Computed values

Within HSE06, Ag4Co3IrTe8 (R-3m) (-1% biaxial strain in the (0001) plane) is found to have an elastic strain energy of 2.156 meV atom⁻¹ and an average in-plane normal stress (+ tensile, − compressive) of -1.307 GPa.